Simulation summary

PBE0@PBE predicts that an atomically thin sheet of ordered In0.5Ga0.5Se0.5Te0.5 (two layers, parallel, Se over Te) (remark: doubtful) has an ionisation energy of 5.4 eV.
PBE+D3(BJ) gives an atomically thin sheet of Sc2SeTe2 (two layers, parallel, Te over Sc) (remark: doubtful) an ionisation energy of 5.3 eV.
PBE+D3(BJ) predicts that an atomically thin sheet of WSTe (two layers, turned 180°, S over a hollow) (remark: doubtful) has an ionisation energy of 3.2 eV.
DFT (r2SCAN) predicts that a sheet of GeScSbSe4 (two layers, turned 180°, Se over Se) (remark: doubtful) has an ionisation energy of 5.1 eV.